Compound & Symmetry & Theory & Remark & Alloy formation enthalpy from the P4/mmm parent compounds Ti3Pd5 and Zr3Pd5 [meV per atom] \\
\hline
Zr2TiPd5 & I4/mmm & DFT (PBEsol) & doubtful: the cell and its end members may not have kept one structure & 5.130 \\